DFT results

Q: What does GFN1-xTB (tight binding) give for ordered Ga0.75Al0.25As (Amm2) (+2.25% shear strain between [100] and [010])?
A: The E(ε) − E(0) is 0.750 meV/atom and the tangential stress is 0.458 GPa.

Task: estimate the SevenNet-l3i5+D3(BJ) (machine-learned potential) result for GaBiO4 (gallium bismuth oxide) (P3_121) (-3% biaxial strain in the (0001) plane).
Answer: E(ε) − E(0) 2.582 meV/atom and average in-plane stress (σxx + σyy)/2 (tensile > 0) -0.894 GPa

Task: estimate the PET-OMAD-S+D3(BJ) (machine-learned potential) result for ordered W0.5Mo0.5SSe (Pm) (+2% biaxial strain in the (001) plane, other dimensions held).
Answer: E(ε) − E(0) 12.20 meV/atom and average in-plane stress (σxx + σyy)/2 (tensile > 0) 5.320 GPa

Q: What does PET-MAD-S 1.6 (machine-learned potential) give for Y2ScInN4 (Pmmm) (+2.25% shear strain between [100] and [010])?
A: The E(ε) − E(0) is 2.678 meV/atom and the tangential stress is 2.851 GPa.

Task: estimate the LDA result for Hg2SSe (Cm) (+0.8% biaxial strain in the (010) plane).
Answer: E(ε) − E(0) 0.786 meV/atom and average in-plane stress (σxx + σyy)/2 (tensile > 0) 0.607 GPa

Task: estimate the PBEsol result for ordered W0.5Mo0.5O3 (P4cc) (-1.5% biaxial strain in the (100) plane, other dimensions held).
Answer: E(ε) − E(0) 3.397 meV/atom and average in-plane stress (σxx + σyy)/2 (tensile > 0) -2.884 GPa

Q: What does PET-OMat-S (machine-learned potential) give for perovskite potassium magnesium trifluoride (Pm-3m) (+3% uniaxial strain along [110])?
A: The E(ε) − E(0) is 3.761 meV/atom and the uniaxial stress σ (positive in tension) is 2.990 GPa.

Q: What does LDA give for Pb5S4Se (C2/m) (+1.5% biaxial strain in the (001) plane)?
A: The E(ε) − E(0) is 3.991 meV/atom and the average in-plane stress (σxx + σyy)/2 (tensile > 0) is 1.678 GPa.